Simulation summary

Formula; System; Method; Distance of closest approach between Mn and Se atoms [angstrom]
single Mn atom on unsupported 1H-phase MoSe₂ monolayer with a pore left by removing one Mo and its full shell of six Se; at the saddle point for penetration through the sheet; r²SCAN+rVV10; 2.98